Simulation summary

## Sr2ZnH6 (P-3m1)
DFT (PBEsol) results
m_e*: 0.35 m_e

## cadmium metaborate (No. 87)
DFT-LDA results
m_e*: 0.61 m_e

## ordered NiBr0.5Cl1.5 (No. 2), P-1 ordering, 50% unlike pairs
r²SCAN+rVV10 results
remark: doubtful: the gap is so narrow that the bands may be inverted
m_e*: 1.08 m_e

## CsRbSb2O5 (No. 1), at the lattice parameters of CsRbBi2O5
MS-PBEl results
m_e*: 1.67 m_e